Relaxed structures from a DFT study of NaCl (Fm-3m); in tension along [111]

They can include metastable forms, forms that only their symmetry keeps from distorting, and reference structures, such as a clean host or a free molecule. Many lattices were held, and may come from another functional.

The crystal (NaCl), relaxed in r2SCAN with its tensile strain held at 1% and its other strains free:
{"group": "R-3m", "cell": {"a": 3.946, "c": 9.792}, "sites": [["Cl", "3b", 0, 0, 0.5], ["Na", "3a", 0, 0, 0]]}

The crystal (NaCl), relaxed in r2SCAN with its tensile strain held at 2.5% and its other strains free:
{"group": "R-3m", "cell": {"a": 3.932, "c": 9.937}, "sites": [["Cl", "3b", 0, 0, 0.5], ["Na", "3a", 0, 0, 0]]}

The crystal (NaCl), relaxed in r2SCAN with its tensile strain held at 5% and its other strains free:
{"group": "R-3m", "cell": {"a": 3.909, "c": 10.179}, "sites": [["Cl", "3b", 0, 0, 0.5], ["Na", "3a", 0, 0, 0]]}

The crystal (NaCl), relaxed in r2SCAN with its tensile strain held at 7.5% and its other strains free:
{"group": "R-3m", "cell": {"a": 3.89, "c": 10.422}, "sites": [["Cl", "3b", 0, 0, 0.5], ["Na", "3a", 0, 0, 0]]}

The crystal (NaCl), relaxed in r2SCAN with its tensile strain held at 10% and its other strains free:
{"group": "R-3m", "cell": {"a": 3.871, "c": 10.664}, "sites": [["Cl", "3b", 0, 0, 0.5], ["Na", "3a", 0, 0, 0]]}

The crystal (NaCl), relaxed in r2SCAN with its tensile strain held at 12.5% and its other strains free:
{"group": "R-3m", "cell": {"a": 3.855, "c": 10.907}, "sites": [["Cl", "3b", 0, 0, 0.5], ["Na", "3a", 0, 0, 0]]}

The crystal (NaCl), relaxed in r2SCAN with its tensile strain held at 15% and its other strains free:
{"group": "R-3m", "cell": {"a": 3.845, "c": 11.149}, "sites": [["Cl", "3b", 0, 0, 0.5], ["Na", "3a", 0, 0, 0]]}

The crystal (NaCl), relaxed in r2SCAN with its tensile strain held at 17.5% and its other strains free:
{"group": "R-3m", "cell": {"a": 3.835, "c": 11.391}, "sites": [["Cl", "3b", 0, 0, 0.5], ["Na", "3a", 0, 0, 0]]}

The crystal (NaCl), relaxed in r2SCAN with its tensile strain held at 20% and its other strains free:
{"group": "R-3m", "cell": {"a": 3.828, "c": 11.634}, "sites": [["Cl", "3b", 0, 0, 0.5], ["Na", "3a", 0, 0, 0]]}

The crystal (NaCl), relaxed in r2SCAN with its tensile strain held at 22.5% and its other strains free:
{"group": "R-3m", "cell": {"a": 3.823, "c": 11.876}, "sites": [["Cl", "3b", 0, 0, 0.5], ["Na", "3a", 0, 0, 0]]}

The crystal (NaCl), relaxed in r2SCAN with its tensile strain held at 25% and its other strains free:
{"group": "R-3m", "cell": {"a": 3.82, "c": 12.118}, "sites": [["Cl", "3b", 0, 0, 0.5], ["Na", "3a", 0, 0, 0]]}

The crystal (NaCl), relaxed in r2SCAN with its tensile strain held at 27.5% and its other strains free:
{"group": "R-3m", "cell": {"a": 3.822, "c": 12.361}, "sites": [["Cl", "3b", 0, 0, 0.5], ["Na", "3a", 0, 0, 0]]}

The crystal (NaCl), relaxed in r2SCAN with its tensile strain held at 30% and its other strains free:
{"group": "R-3m", "cell": {"a": 3.827, "c": 12.603}, "sites": [["Cl", "3b", 0, 0, 0.5], ["Na", "3a", 0, 0, 0]]}

The crystal (NaCl), relaxed in r2SCAN with its tensile strain held at 32.5% and its other strains free:
{"group": "R-3m", "cell": {"a": 3.835, "c": 12.845}, "sites": [["Cl", "3b", 0, 0, 0.5], ["Na", "3a", 0, 0, 0]]}

The crystal (NaCl), relaxed in r2SCAN with its tensile strain held at 35% and its other strains free:
{"group": "R-3m", "cell": {"a": 3.844, "c": 13.088}, "sites": [["Cl", "3b", 0, 0, 0.5], ["Na", "3a", 0, 0, 0]]}

The crystal (NaCl), relaxed in r2SCAN with its tensile strain held at 37.5% and its other strains free:
{"group": "R-3m", "cell": {"a": 3.858, "c": 13.33}, "sites": [["Cl", "3b", 0, 0, 0.5], ["Na", "3a", 0, 0, 0]]}

The crystal (NaCl), relaxed in r2SCAN with its tensile strain held at 40% and its other strains free:
{"group": "R-3m", "cell": {"a": 3.873, "c": 13.573}, "sites": [["Cl", "3b", 0, 0, 0.5], ["Na", "3a", 0, 0, 0]]}

The crystal (NaCl), relaxed in r2SCAN with its tensile strain held at 42.5% and its other strains free:
{"group": "R-3m", "cell": {"a": 3.886, "c": 13.815}, "sites": [["Cl", "3b", 0, 0, 0.5], ["Na", "3a", 0, 0, 0]]}

The crystal (NaCl), relaxed in r2SCAN with its tensile strain held at 45% and its other strains free:
{"group": "R-3m", "cell": {"a": 3.905, "c": 14.057}, "sites": [["Cl", "3b", 0, 0, 0.5], ["Na", "3a", 0, 0, 0]]}

The crystal (NaCl), relaxed in r2SCAN with its tensile strain held at 47.5% and its other strains free:
{"group": "R-3m", "cell": {"a": 3.928, "c": 14.3}, "sites": [["Cl", "3b", 0, 0, 0.5], ["Na", "3a", 0, 0, 0]]}

The crystal (NaCl), relaxed in r2SCAN with its tensile strain held at 50% and its other strains free:
{"group": "R-3m", "cell": {"a": 3.951, "c": 14.542}, "sites": [["Cl", "3b", 0, 0, 0.5], ["Na", "3a", 0, 0, 0]]}

The crystal (NaCl), relaxed in r2SCAN with its tensile strain held at 55% and its other strains free:
{"group": "R-3m", "cell": {"a": 4.0, "c": 15.027}, "sites": [["Cl", "3b", 0, 0, 0.5], ["Na", "3a", 0, 0, 0]]}

The crystal (NaCl), relaxed in r2SCAN with its tensile strain held at 57.5% and its other strains free:
{"group": "R-3m", "cell": {"a": 4.031, "c": 15.269}, "sites": [["Cl", "3b", 0, 0, 0.5], ["Na", "3a", 0, 0, 0]]}

The crystal (NaCl), relaxed in r2SCAN with its tensile strain held at 60% and its other strains free:
{"group": "R-3m", "cell": {"a": 4.064, "c": 15.512}, "sites": [["Cl", "3b", 0, 0, 0.5], ["Na", "3a", 0, 0, 0]]}

The crystal (NaCl), relaxed in r2SCAN with its tensile strain held at 52.5% and its other strains free:
{"group": "R-3m", "cell": {"a": 3.974, "c": 14.784}, "sites": [["Cl", "3b", 0, 0, 0.5], ["Na", "3a", 0, 0, 0]]}

The crystal (NaCl), relaxed in PBEsol with its tensile strain held at 1% and its other strains free:
{"group": "R-3m", "cell": {"a": 3.956, "c": 9.814}, "sites": [["Cl", "3b", 0, 0, 0.5], ["Na", "3a", 0, 0, 0]]}

The crystal (NaCl), relaxed in PBEsol with its tensile strain held at 2.5% and its other strains free:
{"group": "R-3m", "cell": {"a": 3.938, "c": 9.96}, "sites": [["Cl", "3b", 0, 0, 0.5], ["Na", "3a", 0, 0, 0]]}

The crystal (NaCl), relaxed in PBEsol with its tensile strain held at 5% and its other strains free:
{"group": "R-3m", "cell": {"a": 3.914, "c": 10.203}, "sites": [["Cl", "3b", 0, 0, 0.5], ["Na", "3a", 0, 0, 0]]}

The crystal (NaCl), relaxed in PBEsol with its tensile strain held at 7.5% and its other strains free:
{"group": "R-3m", "cell": {"a": 3.892, "c": 10.446}, "sites": [["Cl", "3b", 0, 0, 0.5], ["Na", "3a", 0, 0, 0]]}

The crystal (NaCl), relaxed in PBEsol with its tensile strain held at 10% and its other strains free:
{"group": "R-3m", "cell": {"a": 3.872, "c": 10.689}, "sites": [["Cl", "3b", 0, 0, 0.5], ["Na", "3a", 0, 0, 0]]}

The crystal (NaCl), relaxed in PBEsol with its tensile strain held at 12.5% and its other strains free:
{"group": "R-3m", "cell": {"a": 3.855, "c": 10.932}, "sites": [["Cl", "3b", 0, 0, 0.5], ["Na", "3a", 0, 0, 0]]}

The crystal (NaCl), relaxed in PBEsol with its tensile strain held at 15% and its other strains free:
{"group": "R-3m", "cell": {"a": 3.842, "c": 11.175}, "sites": [["Cl", "3b", 0, 0, 0.5], ["Na", "3a", 0, 0, 0]]}

The crystal (NaCl), relaxed in PBEsol with its tensile strain held at 17.5% and its other strains free:
{"group": "R-3m", "cell": {"a": 3.831, "c": 11.418}, "sites": [["Cl", "3b", 0, 0, 0.5], ["Na", "3a", 0, 0, 0]]}

The crystal (NaCl), relaxed in PBEsol with its tensile strain held at 20% and its other strains free:
{"group": "R-3m", "cell": {"a": 3.824, "c": 11.661}, "sites": [["Cl", "3b", 0, 0, 0.5], ["Na", "3a", 0, 0, 0]]}

The crystal (NaCl), relaxed in PBEsol with its tensile strain held at 22.5% and its other strains free:
{"group": "R-3m", "cell": {"a": 3.818, "c": 11.904}, "sites": [["Cl", "3b", 0, 0, 0.5], ["Na", "3a", 0, 0, 0]]}

The crystal (NaCl), relaxed in PBEsol with its tensile strain held at 25% and its other strains free:
{"group": "R-3m", "cell": {"a": 3.813, "c": 12.147}, "sites": [["Cl", "3b", 0, 0, 0.5], ["Na", "3a", 0, 0, 0]]}

The crystal (NaCl), relaxed in PBEsol with its tensile strain held at 27.5% and its other strains free:
{"group": "R-3m", "cell": {"a": 3.813, "c": 12.389}, "sites": [["Cl", "3b", 0, 0, 0.5], ["Na", "3a", 0, 0, 0]]}

The crystal (NaCl), relaxed in PBEsol with its tensile strain held at 30% and its other strains free:
{"group": "R-3m", "cell": {"a": 3.817, "c": 12.632}, "sites": [["Cl", "3b", 0, 0, 0.5], ["Na", "3a", 0, 0, 0]]}

The crystal (NaCl), relaxed in PBEsol with its tensile strain held at 32.5% and its other strains free:
{"group": "R-3m", "cell": {"a": 3.823, "c": 12.875}, "sites": [["Cl", "3b", 0, 0, 0.5], ["Na", "3a", 0, 0, 0]]}

The crystal (NaCl), relaxed in PBEsol with its tensile strain held at 35% and its other strains free:
{"group": "R-3m", "cell": {"a": 3.834, "c": 13.118}, "sites": [["Cl", "3b", 0, 0, 0.5], ["Na", "3a", 0, 0, 0]]}

The crystal (NaCl), relaxed in PBEsol with its tensile strain held at 37.5% and its other strains free:
{"group": "R-3m", "cell": {"a": 3.846, "c": 13.361}, "sites": [["Cl", "3b", 0, 0, 0.5], ["Na", "3a", 0, 0, 0]]}

The crystal (NaCl), relaxed in PBEsol with its tensile strain held at 40% and its other strains free:
{"group": "R-3m", "cell": {"a": 3.858, "c": 13.604}, "sites": [["Cl", "3b", 0, 0, 0.5], ["Na", "3a", 0, 0, 0]]}

The crystal (NaCl), relaxed in PBEsol with its tensile strain held at 42.5% and its other strains free:
{"group": "R-3m", "cell": {"a": 3.873, "c": 13.847}, "sites": [["Cl", "3b", 0, 0, 0.5], ["Na", "3a", 0, 0, 0]]}

The crystal (NaCl), relaxed in PBEsol with its tensile strain held at 45% and its other strains free:
{"group": "R-3m", "cell": {"a": 3.891, "c": 14.09}, "sites": [["Cl", "3b", 0, 0, 0.5], ["Na", "3a", 0, 0, 0]]}

The crystal (NaCl), relaxed in PBEsol with its tensile strain held at 47.5% and its other strains free:
{"group": "R-3m", "cell": {"a": 3.911, "c": 14.333}, "sites": [["Cl", "3b", 0, 0, 0.5], ["Na", "3a", 0, 0, 0]]}

The crystal (NaCl), relaxed in PBEsol with its tensile strain held at 50% and its other strains free:
{"group": "R-3m", "cell": {"a": 3.933, "c": 14.576}, "sites": [["Cl", "3b", 0, 0, 0.5], ["Na", "3a", 0, 0, 0]]}

The crystal (NaCl), relaxed in PBEsol with its tensile strain held at 55% and its other strains free:
{"group": "R-3m", "cell": {"a": 3.984, "c": 15.062}, "sites": [["Cl", "3b", 0, 0, 0.5], ["Na", "3a", 0, 0, 0]]}

The crystal (NaCl), relaxed in PBEsol with its tensile strain held at 57.5% and its other strains free:
{"group": "R-3m", "cell": {"a": 4.011, "c": 15.305}, "sites": [["Cl", "3b", 0, 0, 0.5], ["Na", "3a", 0, 0, 0]]}

The crystal (NaCl), relaxed in PBEsol with its tensile strain held at 60% and its other strains free:
{"group": "R-3m", "cell": {"a": 4.042, "c": 15.548}, "sites": [["Cl", "3b", 0, 0, 0.5], ["Na", "3a", 0, 0, 0]]}

The crystal (NaCl), relaxed in PBEsol with its tensile strain held at 62.5% and its other strains free:
{"group": "R-3m", "cell": {"a": 4.076, "c": 15.79}, "sites": [["Cl", "3b", 0, 0, 0.5], ["Na", "3a", 0, 0, 0]]}

The crystal (NaCl), relaxed in PBEsol with its tensile strain held at 52.5% and its other strains free:
{"group": "R-3m", "cell": {"a": 3.957, "c": 14.819}, "sites": [["Cl", "3b", 0, 0, 0.5], ["Na", "3a", 0, 0, 0]]}

The crystal (NaCl), relaxed in RPBE with its tensile strain held at 1% and its other strains free:
{"group": "R-3m", "cell": {"a": 4.126, "c": 10.232}, "sites": [["Cl", "3b", 0, 0, 0.5], ["Na", "3a", 0, 0, 0]]}

The crystal (NaCl), relaxed in RPBE with its tensile strain held at 2.5% and its other strains free:
{"group": "R-3m", "cell": {"a": 4.111, "c": 10.384}, "sites": [["Cl", "3b", 0, 0, 0.5], ["Na", "3a", 0, 0, 0]]}

The crystal (NaCl), relaxed in RPBE with its tensile strain held at 5% and its other strains free:
{"group": "R-3m", "cell": {"a": 4.092, "c": 10.637}, "sites": [["Cl", "3b", 0, 0, 0.5], ["Na", "3a", 0, 0, 0]]}

The crystal (NaCl), relaxed in RPBE with its tensile strain held at 7.5% and its other strains free:
{"group": "R-3m", "cell": {"a": 4.074, "c": 10.891}, "sites": [["Cl", "3b", 0, 0, 0.5], ["Na", "3a", 0, 0, 0]]}

The crystal (NaCl), relaxed in RPBE with its tensile strain held at 10% and its other strains free:
{"group": "R-3m", "cell": {"a": 4.061, "c": 11.144}, "sites": [["Cl", "3b", 0, 0, 0.5], ["Na", "3a", 0, 0, 0]]}

The crystal (NaCl), relaxed in RPBE with its tensile strain held at 12.5% and its other strains free:
{"group": "R-3m", "cell": {"a": 4.049, "c": 11.397}, "sites": [["Cl", "3b", 0, 0, 0.5], ["Na", "3a", 0, 0, 0]]}

The crystal (NaCl), relaxed in RPBE with its tensile strain held at 15% and its other strains free:
{"group": "R-3m", "cell": {"a": 4.041, "c": 11.65}, "sites": [["Cl", "3b", 0, 0, 0.5], ["Na", "3a", 0, 0, 0]]}

The crystal (NaCl), relaxed in RPBE with its tensile strain held at 17.5% and its other strains free:
{"group": "R-3m", "cell": {"a": 4.037, "c": 11.904}, "sites": [["Cl", "3b", 0, 0, 0.5], ["Na", "3a", 0, 0, 0]]}

The crystal (NaCl), relaxed in RPBE with its tensile strain held at 20% and its other strains free:
{"group": "R-3m", "cell": {"a": 4.032, "c": 12.157}, "sites": [["Cl", "3b", 0, 0, 0.5], ["Na", "3a", 0, 0, 0]]}

The crystal (NaCl), relaxed in RPBE with its tensile strain held at 22.5% and its other strains free:
{"group": "R-3m", "cell": {"a": 4.032, "c": 12.41}, "sites": [["Cl", "3b", 0, 0, 0.5], ["Na", "3a", 0, 0, 0]]}

The crystal (NaCl), relaxed in RPBE with its tensile strain held at 25% and its other strains free:
{"group": "R-3m", "cell": {"a": 4.037, "c": 12.663}, "sites": [["Cl", "3b", 0, 0, 0.5], ["Na", "3a", 0, 0, 0]]}

The crystal (NaCl), relaxed in RPBE with its tensile strain held at 27.5% and its other strains free:
{"group": "R-3m", "cell": {"a": 4.044, "c": 12.917}, "sites": [["Cl", "3b", 0, 0, 0.5], ["Na", "3a", 0, 0, 0]]}

The crystal (NaCl), relaxed in RPBE with its tensile strain held at 30% and its other strains free:
{"group": "R-3m", "cell": {"a": 4.056, "c": 13.17}, "sites": [["Cl", "3b", 0, 0, 0.5], ["Na", "3a", 0, 0, 0]]}

The crystal (NaCl), relaxed in RPBE with its tensile strain held at 32.5% and its other strains free:
{"group": "R-3m", "cell": {"a": 4.07, "c": 13.423}, "sites": [["Cl", "3b", 0, 0, 0.5], ["Na", "3a", 0, 0, 0]]}

The crystal (NaCl), relaxed in RPBE with its tensile strain held at 35% and its other strains free:
{"group": "R-3m", "cell": {"a": 4.085, "c": 13.676}, "sites": [["Cl", "3b", 0, 0, 0.5], ["Na", "3a", 0, 0, 0]]}

The crystal (NaCl), relaxed in RPBE with its tensile strain held at 37.5% and its other strains free:
{"group": "R-3m", "cell": {"a": 4.101, "c": 13.93}, "sites": [["Cl", "3b", 0, 0, 0.5], ["Na", "3a", 0, 0, 0]]}

The crystal (NaCl), relaxed in RPBE with its tensile strain held at 40% and its other strains free:
{"group": "R-3m", "cell": {"a": 4.121, "c": 14.183}, "sites": [["Cl", "3b", 0, 0, 0.5], ["Na", "3a", 0, 0, 0]]}

The crystal (NaCl), relaxed in RPBE with its tensile strain held at 42.5% and its other strains free:
{"group": "R-3m", "cell": {"a": 4.144, "c": 14.436}, "sites": [["Cl", "3b", 0, 0, 0.5], ["Na", "3a", 0, 0, 0]]}

The crystal (NaCl), relaxed in RPBE with its tensile strain held at 45% and its other strains free:
{"group": "R-3m", "cell": {"a": 4.168, "c": 14.69}, "sites": [["Cl", "3b", 0, 0, 0.5], ["Na", "3a", 0, 0, 0]]}

The crystal (NaCl), relaxed in RPBE with its tensile strain held at 52.5% and its other strains free:
{"group": "R-3m", "cell": {"a": 4.255, "c": 15.449}, "sites": [["Cl", "3b", 0, 0, 0.5], ["Na", "3a", 0, 0, 0]]}

The crystal (NaCl), relaxed in RPBE with its tensile strain held at 55% and its other strains free:
{"group": "R-3m", "cell": {"a": 4.288, "c": 15.703}, "sites": [["Cl", "3b", 0, 0, 0.5], ["Na", "3a", 0, 0, 0]]}

The crystal (NaCl), relaxed in RPBE with its tensile strain held at 57.5% and its other strains free:
{"group": "R-3m", "cell": {"a": 4.322, "c": 15.956}, "sites": [["Cl", "3b", 0, 0, 0.5], ["Na", "3a", 0, 0, 0]]}

The crystal (NaCl), relaxed in RPBE with its tensile strain held at 47.5% and its other strains free:
{"group": "R-3m", "cell": {"a": 4.194, "c": 14.943}, "sites": [["Cl", "3b", 0, 0, 0.5], ["Na", "3a", 0, 0, 0]]}

The crystal (NaCl), relaxed in RPBE with its tensile strain held at 50% and its other strains free:
{"group": "R-3m", "cell": {"a": 4.224, "c": 15.196}, "sites": [["Cl", "3b", 0, 0, 0.5], ["Na", "3a", 0, 0, 0]]}
